Simulation summary

DFT-HSE06 gives tetragonal ScTe (P4/nmm, no. 129) (remark: doubtful: it includes the strain energy of another functional's geometry) an E − E(NiAs-type) of 50.83 meV per atom.

DFT (LDA) predicts that hexagonal VP (P6₃/mmc, no. 194) (from an initial WZ structure) (remark: doubtful: it includes the strain energy of another functional's geometry) has an E − E(NiAs-type) of 453.9 meV per atom.

DFT (LDA) predicts that rock-salt MgSe (Fm-3m, no. 225) (remark: doubtful: it includes the strain energy of another functional's geometry) has an E − E(NiAs-type) of -22.58 meV per atom.